ωB97X-D3(BJ) predicts that gaseous Co(CO)2(NO)(CNMe) (name: dicarbonyl(methyl isocyanide)(nitrosyl)cobalt) has a Hirshfeld charge on the Co atom of -0.01 e, a Hirshfeld charge on each carbonyl ligand of 0.00 e, a Hirshfeld charge on the nitrosyl ligand of -0.16 e and a Hirshfeld charge on the methyl isocyanide ligand of 0.18 e. ωB97X-D3(BJ) gives gaseous Co(acac)3⁺ (doublet, cation of: tris(acetylacetonato)cobalt) a Hirshfeld charge on the Co atom of 0.32 e, a least positive Hirshfeld charge on one acetylacetonato ligand of 0.03 e, a most positive Hirshfeld charge on one acetylacetonato ligand of 0.61 e, a Hirshfeld spin population on the Co atom of 0.02, a lowest Hirshfeld spin population on one acetylacetonato ligand of 0.00 and a highest Hirshfeld spin population on one acetylacetonato ligand of 0.96. ωB97X-D3(BJ) predicts that gaseous Co(SiH3)(CO)3⁻ (doublet, anion of: tricarbonyl(silyl)cobalt) has a Hirshfeld charge on the Co atom of -0.17 e, a Hirshfeld charge on the silyl ligand of -0.27 e, a Hirshfeld charge on each carbonyl ligand of -0.18 e, a Hirshfeld spin population on the Co atom of 0.75, a Hirshfeld spin population on the silyl ligand of 0.02 and a Hirshfeld spin population on each carbonyl ligand of 0.08. ωB97X-D3(BJ) predicts that gaseous CoCl2(NCMe)⁻ (triplet, in loosely held pieces, anion of: (acetonitrile)dichlorocobalt) has a Hirshfeld charge on the Co atom of -0.06 e, a Hirshfeld charge on each Cl atom of -0.42 e, a Hirshfeld spin population on the Co atom of 1.93 and a Hirshfeld spin population on each Cl atom of 0.04. ωB97X-D3(BJ) gives gaseous Co(iPr-amd) (name: (N,N'-diisopropylacetamidinato)cobalt) a Hirshfeld charge on the Co atom of 0.20 e, a Hirshfeld charge on the N,N'-diisopropylacetamidinato ligand of -0.20 e, a Hirshfeld spin population on the Co atom of 1.93 and a Hirshfeld spin population on the N,N'-diisopropylacetamidinato ligand of 0.07. ωB97X-D3(BJ) gives gaseous CoF2⁺ (quintet, cation of: cobalt difluoride) a Hirshfeld charge on the Co atom of 1.18 e, a Hirshfeld charge on each F atom of -0.09 e, a Hirshfeld spin population on the Co atom of 3.23 and a Hirshfeld spin population on each F atom of 0.38. ωB97X-D3(BJ) gives gaseous CoBr3⁺ (quartet, rearranged, cation of: cobalt tribromide) a Hirshfeld charge on the Co atom of 0.41 e, a least positive Hirshfeld charge on one Br atom of -0.01 e, a most positive Hirshfeld charge on one Br atom of 0.30 e, a Hirshfeld spin population on the Co atom of 2.59, a lowest Hirshfeld spin population on one Br atom of 0.05 and a highest Hirshfeld spin population on one Br atom of 0.31. ωB97X-D3(BJ) predicts that gaseous CoCl2(NH3)⁻ (triplet, in loosely held pieces, anion of: amminedichlorocobalt) has a Hirshfeld charge on the Co atom of -0.08 e, a Hirshfeld charge on each Cl atom of -0.44 e, a Hirshfeld spin population on the Co atom of 1.93 and a Hirshfeld spin population on each Cl atom of 0.04. ωB97X-D3(BJ) gives gaseous CoCp⁺ (quartet, cation of: (cyclopentadienyl)cobalt) a Hirshfeld charge on the Co atom of 0.71 e, a Hirshfeld charge on the cyclopentadienyl ligand of 0.29 e, a Hirshfeld spin population on the Co atom of 2.53 and a Hirshfeld spin population on the cyclopentadienyl ligand of 0.47. ωB97X-D3(BJ) predicts that gaseous Co(NMe2)2⁺ (quintet, cation of: bis(dimethylamido)cobalt) (remark: a ground state's spin is unsure) has a Hirshfeld charge on the Co atom of 0.49 e, a Hirshfeld charge on each dimethylamido ligand of 0.26 e, a Hirshfeld spin population on the Co atom of 2.49 and a Hirshfeld spin population on each dimethylamido ligand of 0.75. ωB97X-D3(BJ) gives gaseous CoHCl⁺ (triplet, rearranged, cation of: chlorohydridocobalt) a Hirshfeld charge on the Co atom of 0.66 e, a Hirshfeld charge on the H atom of 0.19 e, a Hirshfeld charge on the Cl atom of 0.14 e, a Hirshfeld spin population on the Co atom of 1.99, a Hirshfeld spin population on the H atom of 0.00 and a Hirshfeld spin population on the Cl atom of 0.01. ωB97X-D3(BJ) gives gaseous CoCl2(AsH3) (name: (arsine)dichlorocobalt) a Hirshfeld charge on the Co atom of 0.30 e, a Hirshfeld charge on each Cl atom of -0.30 e, a Hirshfeld charge on the arsine ligand of 0.30 e, a Hirshfeld spin population on the Co atom of 2.64, a Hirshfeld spin population on each Cl atom of 0.14 and a Hirshfeld spin population on the arsine ligand of 0.10. ωB97X-D3(BJ) gives gaseous CoF⁺ (quartet, cation of: cobalt monofluoride) a Hirshfeld charge on the Co atom of 1.18 e, a Hirshfeld charge on the F atom of -0.18 e, a Hirshfeld spin population on the Co atom of 2.75 and a Hirshfeld spin population on the F atom of 0.25. ωB97X-D3(BJ) gives gaseous CoI3 (name: cobalt triiodide) a Hirshfeld charge on the Co atom of 0.20 e, a Hirshfeld charge on each I atom of -0.07 e, a Hirshfeld spin population on the Co atom of 2.73 and a Hirshfeld spin population on each I atom of 0.42. ωB97X-D3(BJ) gives gaseous CoBr⁻ (quartet, anion of: cobalt monobromide) (remark: a ground state's spin is unsure) a Hirshfeld charge on the Co atom of -0.49 e, a Hirshfeld charge on the Br atom of -0.51 e, a Hirshfeld spin population on the Co atom of 2.90 and a Hirshfeld spin population on the Br atom of 0.10. ωB97X-D3(BJ) predicts that gaseous CoCl2(PMe3)⁺ (triplet, cation of: dichloro(trimethylphosphine)cobalt) has a Hirshfeld charge on the Co atom of 0.37 e, a Hirshfeld charge on each Cl atom of -0.10 e, a Hirshfeld charge on the trimethylphosphine ligand of 0.83 e, a Hirshfeld spin population on the Co atom of 2.08, a lowest Hirshfeld spin population on one Cl atom of 0.07 and a highest Hirshfeld spin population on one Cl atom of 0.08. ωB97X-D3(BJ) gives gaseous CoS⁻ (quintet, anion of: cobalt monosulfide) (remark: a ground state's spin is unsure) a Hirshfeld charge on the Co atom of -0.32 e, a Hirshfeld charge on the S atom of -0.68 e, a Hirshfeld spin population on the Co atom of 3.47 and a Hirshfeld spin population on the S atom of 0.53. ωB97X-D3(BJ) predicts that gaseous Co(O2CH)2⁺ (triplet, cation of: bis(formato)cobalt) has a Hirshfeld charge on the Co atom of 0.75 e, a Hirshfeld charge on each formato ligand of 0.13 e, a Hirshfeld spin population on the Co atom of 2.02 and a Hirshfeld spin population on each formato ligand of -0.01. ωB97X-D3(BJ) gives gaseous Co(iPr-amd)⁻ (quartet, anion of: (N,N'-diisopropylacetamidinato)cobalt) (remark: a ground state's spin is unsure) a Hirshfeld charge on the Co atom of -0.42 e, a Hirshfeld charge on the N,N'-diisopropylacetamidinato ligand of -0.58 e, a Hirshfeld spin population on the Co atom of 2.83 and a Hirshfeld spin population on the N,N'-diisopropylacetamidinato ligand of 0.16. ωB97X-D3(BJ) predicts that gaseous Co(acac)2 (name: bis(acetylacetonato)cobalt) has a Hirshfeld charge on the Co atom of 0.43 e, a Hirshfeld charge on each acetylacetonato ligand of -0.21 e, a Hirshfeld spin population on the Co atom of 2.70 and a Hirshfeld spin population on each acetylacetonato ligand of 0.15. ωB97X-D3(BJ) predicts that gaseous CoI⁺ (quartet, cation of: cobalt monoiodide) has a Hirshfeld charge on the Co atom of 0.77 e, a Hirshfeld charge on the I atom of 0.23 e, a Hirshfeld spin population on the Co atom of 2.49 and a Hirshfeld spin population on the I atom of 0.51.